{"formula": "β-N4Si3", "case": "Ir at an interstitial site (Ir_i), most favourable atomic arrangement for each defect charge", "xc": "DD-r2SCAN", "remark": "not checked against measurements", "charge-state -1 relaxation volume, Fermi level pinned to the valence band edge [Å3]": 4.7, "relaxation volume for q = -1, EF at the CBM [Å3]": 2.4, "linear strain dependence of the formation energy under in-plane biaxial tension on (001), defect charge -1, Fermi level pinned at the valence band edge [meV/%]": -54, "strain sensitivity of the defect formation energy under [100] uniaxial tensile stress, signed minimum over orientations (q = -1, Fermi level at VBM) [meV/%]": -164, "maximum strain derivative of the defect formation energy over orientations, uniaxial tension along [100], charge state -1, Fermi level at the VBM [meV/%]": 113}
{"formula": "the aqueous cleavage of the Si-Si bond of Si(OH)3-SiH3 (a cluster model of silicon) by water", "case": "no further explicit waters, etchant at 1 mol/L, direct path with no adduct", "xc": "DLPNO-CCSD(T)/CBS//B3LYP-D4 plus ωB97M-V/SMD solvation", "remark": "this method missed its lab check; the change with temperature is unreliable", "log₁₀(k_TST/s⁻¹) per bond (pure H₂O, 80 °C)": -11.5, "log₁₀(k_TST/s⁻¹) per bond (pure H₂O, 160 °C)": -7.7}
{"formula": "clean TiN(100)", "case": "reaction Ru(EtCp)(dmpd) → Ru(dmpd)* + EtCp* (Ru(EtCp)(dmpd) = (2,4-dimethylpentadienyl)(ethylcyclopentadienyl)ruthenium), in-plane cell area 1.16 nm²", "xc": "optB88-vdW//r2SCAN+rVV10", "remark": "not checked against measurements", "adsorbed-product state energy with respect to the isolated reactants [eV]": -0.93}
{"formula": "Ir", "sg": "#225", "case": "freestanding 1.78-nm-thick (111)-oriented thin film, 8-atomic-layer slab, ordered H adsorption on the top side at a coverage of 7.8 × 10¹⁴ atoms/cm², conduction along [10-1] at 300 K", "xc": "PBEsol on rescaled r2SCAN geometries", "remark": "not checked against measurements", "Sharvin conductance per unit width with EF shifted by -0.2 eV [G₀/nm]": 34.1, "Sharvin conductance per unit width with EF shifted by -0.1 eV [G₀/nm]": 33.3, "Sharvin conductance per unit width with EF shifted by +0.1 eV [G₀/nm]": 31.7, "Sharvin conductance per unit width with EF shifted by +0.2 eV [G₀/nm]": 33.7}
{"formula": "hcp Ru asymmetric 64° GB (8 -9 1 12)/(3 2 -5 -18) with interstitial O", "case": "ML-potential energy ranking 12 of 159 (1 = lowest energy), solute loading 0.8 atoms per nm²", "xc": "r2SCAN + Landauer transport", "remark": "this method missed its lab check on pure metals' clean boundaries; the solute changed the boundary's structure", "change in specific resistance relative to the clean grain boundary [fΩ m²]": 0.050, "resistance–area product (RA) [fΩ m²]": 0.741, "average reflection probability R for electrons incident from the (8 -9 1 12) grain [%]": 55.2, "average reflection probability R for electrons incident from the (3 2 -5 -18) grain [%]": 57.0, "Landauer–Büttiker conductance per unit area [×10¹⁵ S/m²]": 0.7573}
{"formula": "gaseous Sn(SiH3)", "case": "name: (silyl)tin", "xc": "PBE0-D3(BJ)//ωB97X-D3(BJ)", "remark": "not checked against measurements", "first vertical ionization energy [eV]": 7.25, "adiabatic IP [eV]": 7.16, "EA_v [eV]": 1.49, "adiabatic electron affinity EA_ad [eV]": 1.59, "negative-ion vertical detachment energy [eV]": 1.64}
{"formula": "reaction TiHCl(g) + e⁻ → TiCl⁺(g) + H⁻(g) + e⁻", "xc": "B2GP-PLYP-D3(BJ)//ωB97X-D3(BJ)", "remark": "not checked against measurements", "minimum energy thermochemically required for the reaction at 0 K [eV]": 9.20}
{"formula": "rearranged form of bare β-Ga2O3(010), after replacing 10.2 O per nm² by S", "case": "1.37 nm² slab cell", "xc": "HSE06//r2SCAN+rVV10", "remark": "a rebuilt layer, which a real surface needn't reach", "modification-induced vacuum level shift, measured against the potential deep inside the slab [eV]": -0.36}
{"formula": "Ta(CH3NCH2) adsorbed on N-terminated ε-TaN(10-11)", "xc": "rev-vdW-DF2", "longest C-N bond length in the adsorbate [angstrom]": 1.45}
{"formula": "a-InZnO (In:Zn = 1:1)", "case": "O atom (bonded to 3 In and 1 Zn; 3.78 Å from the defect) at an O vacancy holding one H (charge +1; as H on metal; the missing O was bonded to 1 In and 3 Zn; nearest metals Zn at 1.9 Å, In at 1.9 Å, Zn at 2.1 Å, Zn at 2.6 Å and Zn at 3.3 Å)", "xc": "r2SCAN", "remark": "not checked against measurements; a learned potential made the glass; without the cell's charged background, about 0.2 eV higher per unit of positive charge; with the core hole its sign may differ", "O 1s binding energy shift without final-state effects, relative to the O average in the defect-free film [eV]": -0.48, "initial-state chemical shift of the O 1s XPS binding energy from the same atom's defect-free value [eV]": 0.01}
{"formula": "pristine Mo(110)", "case": "reaction Mo(C6H6)2 → C12H11Mo* + H* (by C-H scission) at a full inhibitor layer of (dimethylamino)trimethylsilane (bound by SiMe3(NMe2) → SiC5H14N* + ½ H2; 2.0 per nm²), less one molecule per cell,, supercell area 1.54 nm², p_gas = 10 Pa", "xc": "transition-state theory on optB88-vdW//r2SCAN+rVV10", "remark": "not checked against measurements; with estimated vibrations", "activation energy of the reaction from the adsorbed state, from the local Arrhenius slope at 250 °C [eV]": 0.14, "log10 of the rate constant from the adsorbed state in s⁻¹ at 250 °C": 11.7, "log10 kr (reverse reaction, kr in s⁻¹) at 250 °C": 7.4}
{"formula": "gas-phase reaction AgCl(N2) → AgCl + N2", "xc": "a collision-limit estimate on ωB97M(2)//PBE0-D3(BJ)", "remark": "not checked against measurements", "upper-bound log10 k(p→∞) at 200 °C, with k in s⁻¹": 10.9, "upper-bound log10 k(p→∞) at 300 °C, with k in s⁻¹": 11.9, "upper-bound log10 k(p→∞) at 400 °C, with k in s⁻¹": 12.6}